Computed values

Calculations on H$_3$O⁺-assisted cleavage of the Si-H bond of SiF$_3$-H by HF in aqueous solution (1 M pre-complexed etchant, +3 explicit H2O, associative route) with ωB97M-V/SMD//B3LYP-D4 (remark: this method missed its lab check; the change with temperature is unreliable) yield an overall free-energy barrier ΔG‡ (80 °C, largest climb from the reactants or any earlier minimum) of 81.8 kJ mol⁻¹ and a log₁₀(k$_{TST}$/s⁻¹) per bond (80 °C, [preassociated etchant] = 1 M) of 0.8. With ωB97M-V/SMD//B3LYP-D4, we obtain for the aqueous oxidation of the Si-Si bond of SiH(NH2)2-SiH3 (a cluster model of silicon-rich nitride) by HO2⁻ (3 further explicit waters, etchant at 1 mol/L, multistep oxidation) (remark: this method missed its lab check; the change with temperature is unreliable; probably overstates the barrier, as another protonated group would leave first) a ΔG‡ at 80 °C (maximum rise in G from the reactants or any prior on- or off-path minimum) of 41.1 kJ mol⁻¹ and a log10 of the per-bond transition state theory rate in s⁻¹ at 80 °C in 1 M etchant of 6.8.